{"formula": "orthorhombic KNbO5Ti", "sg": "Pnma", "xc": "HSE06+D3", "calculated band gap [eV]": 4.59, "lab value": "band gap = 3.6 eV (powder)"}
{"formula": "cubic HgS2", "sg": "Pa-3", "xc": "DFT (r2SCAN)", "calculated band gap [eV]": 0.10}